Computed values

compound & space group & case & method & remark & inverse-square step repulsion constant A (A/w² contribution to the step energy per length at separation w) [meV Å] \\
\hline
Al & Fm-3m & step along [011] on the (100) surface, unreconstructed, one layer high & GGA-PBEsol & not checked against measurements; not converged with the slab's thickness or the k-mesh; not resolved from the numerical error & 25 \\
rhodium metal & Fm-3m & step edge parallel to [011] between (100) terraces, no reconstruction, monolayer-high & r2SCAN+rVV10 on rescaled PBEsol geometries & not checked against measurements; not resolved from the numerical error & 159 \\
ruthenium aluminide & Pm-3m & step edge parallel to [001] between (110) terraces, no reconstruction, monolayer-high & r2SCAN+rVV10 on rescaled PBEsol geometries & not checked against measurements; fitted to a few narrow terraces & 725 \\
iridium & Fm-3m & densely packed step exposing a triangular microfacet (step B) on the (111) facet, no reconstruction, monolayer-high & GGA-PBEsol & not checked against measurements; not resolved from the numerical error & 499 \\
copper & Fm-3m & A-type step on the (111) surface, no reconstruction, monolayer-high & LDA on rescaled PBEsol geometries & not checked against measurements; not resolved from the numerical error & -23 \\
nickel monoaluminide & Pm-3m & step edge parallel to [001] between (110) terraces, no reconstruction, monolayer-high & RPBE on rescaled PBEsol geometries & not checked against measurements; fitted to a few narrow terraces & 520 \\